Calculated properties

When a-Sc₀.₅Sn₀.₅O₁.₀₇N₀.₄₆/4H-SiC is calculated with r²SCAN with hybrid band edges (remark: a learned potential made the glass), the hole barrier height is 1.06 eV. When R-3m Sb2Te2Se(0001) on R-3m Sr2NI(0001) is calculated with r²SCAN+rVV10 with HSE06 band edges, the valence band lineup (Sb₂Te₂Se measured from Sr₂NI) is 1.47 eV and the conduction band lineup (Sb₂Te₂Se measured from Sr₂NI) is -1.13 eV. When ZrTi2Sb (Cmcm) is calculated with DFT-r2SCAN, the E_f is -0.6 eV atom⁻¹. When the Fdd2 PdF₄(110)/P6₃/mmc MoSe₂(0001) interface is calculated with r²SCAN+rVV10, the separation work is 0.531 J m⁻², the shortest film–substrate distance is 2.69 angstrom and the interface dipole (ID) is 3.42 eV.